DFT results

Within DFT-r2SCAN, La3Sb5O12 (I-43m) is found to have a net moment of 0.00 μB per atom. LaO(O2) (Cmcm) was studied in PBEsol, on the structure from r2SCAN, where its electronic permittivity equals 8.54. Nb3Si (niobium silicide) (I-4) was studied in DFT-r2SCAN, where its ratio of the second-greatest to the greatest of the three principal plasma energies equals 1, its share of sunlight that a flat surface absorbs equals 39 %, its transmittance of daylight through a film 10 nm thick equals 18.6 %, its plasmonic quality −ε1/ε2 at 555 nm equals 0.00, its reflectance at 555 nm equals 56 % and its contrast of the reflectance between polarisations at 555 nm equals 1 points. Within DFT-r2SCAN, columbite-type V2CdO6 is found to have a density of 5.17 g/cm³, an energy above competing phases of 22 meV/atom and a cohesive energy of 5.33 eV/atom. In experiments on V2CdO6 (C2/m), the density is 4280 kg/m³.